DFT results

## H-terminated Si(001)-(2×1), reaction H* + H* → H2(g) (recombinative desorption) at facing atoms of two dimer rows (Ge-H and Ge-H), 2.36 nm² cell
RPBE//r²SCAN+rVV10 results
remark: r2SCAN+rVV10 missed its lab check on barriers; the path was followed in a higher electronic state
activation barrier: 1.82 eV
reverse barrier (from the adsorbed products): 0.31 eV

## Si(100)-(2×1):H,OH in which every dimer carries one OH and one H and every OH sits on the same side of the row, etch step (*Si)2(*SiH)Si(OH) + H2O(g) → (*Si)(*SiH)Si(OH)2 + *SiH (H2O breaking the Si-Si back bond), 1.18 nm² cell
HSE06-D3(BJ)//r²SCAN+rVV10 results
remark: r2SCAN+rVV10 missed its lab check on barriers
activation barrier (from the adsorbed state): 1.65 eV
transition-state energy (relative to the separated reactants): 0.99 eV
reverse barrier: 1.39 eV

## α-cristobalite SiO2(101) with 4.9 single silanols per nm², etch step (*O)2(*S)SiF + HF(g) → (*O)2SiF2 + *SH (HF breaking the Si-S back bond; S in place of one of the site's O neighbours), 1.63 nm² cell
HSE06-D3(BJ)//r²SCAN+rVV10 with a CCSD(T) cluster correction results
remark: r2SCAN+rVV10 missed its lab check on barriers; a higher saddle may lie on the way
activation barrier (from the adsorbed state): 1.94 eV
transition-state energy (relative to the separated reactants): 1.25 eV
reverse barrier: 1.37 eV

## amorphous hydrogenated silicon carbonitride (a-SiCN:H) containing 39 at.% hydrogen (Si36N22C28H54 model), reaction Si-N + H2S → Si-SH + H-N of one molecule with one Si-N bond, at one 1.81 Å bond picked as typical, with the attacked Si bonded to 1 H, 1 N and 2 C, and the leaving N to 3 Si at angles of 109° and 123° to the bond
r²SCAN on r²SCAN+rVV10 geometries results
remark: barely checked against measurements; the glass is a bond-switching model; probably about 0.2 eV too low, to judge by coupled cluster on molecules
activation barrier (from the molecule's lowest state beside the bond): 1.19 eV